Simulation summary

Compound & Space group & System & Theory & Single-axis r.m.s. vibration amplitude of germanium at 298 K calculated with the PBEsol functional [Å] \\
\hline
HfIrGe & Pnma & element: Ge & PBEsol, harmonic & 0.068 \\
Hf2PdGe2 & I4/mmm & element: Ge & PBEsol, harmonic & 0.075 \\
tetragonal Ti$_2$WGe$_2$ & P4/mbm & element: Ge & PBEsol, harmonic & 0.060 \\
orthorhombic LaRe$_4$Ge$_2$ & Cmmm & element: Ge & PBEsol, harmonic & 0.064 \\
orthorhombic LaIrGe$_2$ & Cmcm & element: Ge & PBEsol, harmonic & 0.091 \\
tetragonal Hf$_2$MoGe$_2$ & P4/mbm & element: Ge & PBEsol, harmonic & 0.060 \\